Formula; Space group; Functional; Formation energy [eV/atom]
ordered Sc0.5Ga0.5N; P3m1; MACE-MPA-0 (machine-learned potential); -1.1